Computed values

| compound | space group | functional | states at the Fermi level [per eV per atom] |
|---|---|---|---|
| monoclinic SrRhSb | P2_1/c | r2SCAN+rVV10 | 0.25 |
| orthorhombic YFe7Co5 | Imm2 | r²SCAN | 0.63 |
| rhombohedral YSc2Ir9 | R-3m | r²SCAN | 1.06 |
| orthorhombic Nb2Cr3Si3 | Amm2 | r²SCAN | 0.68 |
| Pr3Ru2Ge2 | Pbcm | r²SCAN | 0.36 |
| Mn6ZnP4 | P-6m2 | r²SCAN | 0.49 |
| rhombohedral Ti3V3Pd2 | R32 | r²SCAN | 0.92 |
| orthorhombic SrCa2Ag4 | Immm | r²SCAN | 0.44 |
| monoclinic RhZrTe2 | P2_1/c | r2SCAN+rVV10 | 0.69 |
| rhombohedral Mg2AgAu4Al | R-3m | r²SCAN | 0.25 |
| Y3Rh2Ir | P-3m1 | r²SCAN | 0.42 |
| tetragonal CaCu2Ge2 | P4/nmm | r²SCAN | 0.35 |
| Ba5Ag2Zn5 | C2/m | r²SCAN | 0.68 |
| tetragonal ScAu2Al2 | I4/mmm | r²SCAN | 0.56 |
| tetragonal SrY2Mg3 | P4/mmm | r²SCAN | 0.87 |
| orthorhombic Zr6Fe2Au | Immm | r²SCAN | 0.81 |